HSE06-D3(BJ)//r²SCAN+rVV10 predicts that the reaction OctSH → C8H17S* + H* (by S-H scission, opening one of the surface's Si-O bonds; OctSH = 1-octanethiol) on methylated amorphous SiO2 (a model of SiOCH), with 2.8 Si-CH3 and 1.4 OH per nm² (2.90 nm² cell) (remark: r2SCAN+rVV10 missed its lab check on barriers; one patch of a glass that a learned potential made; the slab may have a lower form) has a reaction barrier from the adsorbed state of 1.42 eV and an apparent barrier (transition state vs. separated reactants) of 0.41 eV.

HSE06-D3(BJ)//r²SCAN+rVV10 with a ωB97M-V cluster correction predicts that the etch step (*Ge)2Si(OH)2 + H2O(g) + H2O(g) → (*Ge)Si(OH)3 + *GeH + H2O(g) (H2O breaking the Si-Ge back bond, with a second H2O as the proton's relay; once the site has reacted with 1 H2O) on H-terminated Si0.5Ge0.5(100)-(2×1) with one H per dimer atom (cleavage of the 2.38 Å bond of the Si initially coordinated by O at 1.64 and 1.65 Å and Ge at 2.38 and 2.39 Å, cell area 1.22 nm²) (remark: r2SCAN+rVV10 missed its lab check on barriers; a higher saddle may lie on the way; one random arrangement of the alloy; the saddle covers only part of the step) has an activation energy Ea with respect to the adsorbed reactant state of 1.32 eV, an E(TS) − E(separated reactants) of 0.35 eV and a ΔE‡_rev (adsorbed products → TS) of 1.39 eV.

optB88-vdW//r²SCAN+rVV10 gives the reaction Ru(EtCp)* + H2 → RuH* + EtCpH on amorphous Ta2O5 surface with 4.7 OH groups per nm² after bis(ethylcyclopentadienyl)ruthenium reacts with O-H* to form O-Ru(EtCp)* and release ethylcyclopentadiene (1.27 nm² supercell) (remark: not checked against measurements; a lower path may exist; one patch of a glass that a learned potential made; the adsorbed molecule has a nearly broken bond; the saddle covers only part of the step; the slab has a lower form) a reaction barrier from the adsorbed state of 1.27 eV.

rev-vdW-DF2//r²SCAN+rVV10 predicts that the reaction HfCp(OMe)3 → Hf(C5H5)(OMe)2* + OMe* (HfCp(OMe)3 = (cyclopentadienyl)trimethoxohafnium) on OH-terminated amorphous Al2O3 (7.2 OH nm⁻²) (1.11 nm² supercell) (remark: r2SCAN+rVV10 missed its lab check on barriers; a lower path may exist; crowded by its periodic images; one patch of a glass that a learned potential made; the slab has a lower form) has a reaction barrier from the adsorbed state of 0.63 eV and an apparent barrier (transition state vs. separated reactants) of -1.00 eV.

RPBE//r²SCAN+rVV10 predicts that the etch step (*Si)3SiF + H2O(g) → (*Si)3Si(OH) + HF(g) (H2O replacing F) on F-Si(111) surface with each top Si atom singly terminated (1.15 nm² surface cell) (remark: r2SCAN+rVV10 missed its lab check on barriers) has an activation energy Ea with respect to the adsorbed reactant state of 0.93 eV, an E(TS) − E(separated reactants) of 1.19 eV, a ΔE‡_rev (adsorbed products → TS) of 0.67 eV and an overall energy barrier (largest increase from any state to a subsequent one, including desorption) of 1.19 eV.

r²SCAN+rVV10 gives the reaction AlMe3 → C3H8Al* + H* (by C-H scission; AlMe3 = trimethylaluminium) on Cu(111) (clean surface) (0.88 nm² supercell) (remark: this method missed its lab check on barriers) a reaction barrier from the adsorbed state of 1.01 eV and an apparent barrier (transition state vs. separated reactants) of -0.09 eV.

RPBE//r²SCAN+rVV10 predicts that the reaction Ga(CH3)3(g) + H* → Ga(CH3)2* + CH4(g) (exchange with a surface group; the molecule's C atom bonds to the surface group's H atom, and the rest of the molecule stays on the surface) at a surface N atom on H-precovered GaN(000-1) (θ_H = 0.75 ML, cell area 1.05 nm²) (remark: not checked against measurements) has an energy barrier measured from the adsorbed state of 1.35 eV, an apparent activation energy (TS relative to the separated reactants) of 0.92 eV and a ΔE‡_rev (adsorbed products) of 1.06 eV.

r²SCAN+rVV10 gives the reaction Hacac → acac* + H* (by O-H scission; Hacac = acetylacetone (enol)) on hydroxylated monoclinic ZrO2(-111) with 4.5 bridging OH nm⁻² (1.33 nm² supercell) (remark: this method missed its lab check on barriers; a lower path may exist) a reaction barrier from the adsorbed state of 0.14 eV and an apparent barrier (transition state vs. separated reactants) of -1.13 eV.

rev-vdW-DF2//r²SCAN+rVV10 gives the reaction O-H* + Hf(NEtMe)4 → O-Hf(NEtMe)3* + HNEtMe (Hf(NEtMe)4 = tetrakis(ethylmethylamido)hafnium) at a full inhibitor layer of aniline (bound by aniline + OH* → C6H6N* + H2O; 4.2 per nm²), less one molecule per cell, on OH-terminated amorphous HfO2 (6.7 OH nm⁻²) (1.19 nm² supercell) (remark: not checked against measurements; a surface atom is drawn up, over an unknown barrier; an unconfirmed saddle; crowded by its periodic images; one patch of a glass that a learned potential made) a reaction barrier from the adsorbed state of 1.04 eV.

HSE06-D3(BJ)//r²SCAN+rVV10 predicts that the reaction NH3(g) + H* → NH2* + H2(g) (exchange with a surface group; the molecule's H atom bonds to the surface group's H atom, and the rest of the molecule stays on the surface) at a surface Al atom on otherwise clean AlN(11-20) surface (1.07 nm² surface cell) (remark: not checked against measurements; a higher saddle may lie on the way; the barrier may be largely the molecule's release from another site) has an energy barrier measured from the adsorbed state of 1.82 eV, an apparent activation energy (TS relative to the separated reactants) of -0.37 eV and a ΔE‡_rev (adsorbed products) of 0.62 eV.

rev-vdW-DF2//r²SCAN+rVV10 predicts that the etch step (*Ge)2(*GeH)GeH + H2O(g) → (*Ge)2(*GeH)Ge(OH) + H2(g) (H2O replacing H) on (2×1)-reconstructed Ge(100) surface with each dimer atom capped by a single H (1.28 nm² surface cell) (remark: r2SCAN+rVV10 missed its lab check on barriers) has an activation energy Ea with respect to the adsorbed reactant state of 1.73 eV, an E(TS) − E(separated reactants) of 1.49 eV, a ΔE‡_rev (adsorbed products → TS) of 1.60 eV and an overall energy barrier (largest increase from any state to a subsequent one, including desorption) of 1.73 eV.

rev-vdW-DF2//r²SCAN+rVV10 gives the reaction O-H* + MoO2Cl2 → O-MoO2Cl* + HCl on amorphous TiO2 with 4.1 OH per nm² (1.46 nm² cell) (remark: r2SCAN+rVV10 missed its lab check on barriers; a higher saddle may lie on the way; one patch of a glass that a learned potential made) a reaction barrier from the adsorbed state of 0.46 eV and an apparent barrier (transition state vs. separated reactants) of -0.62 eV.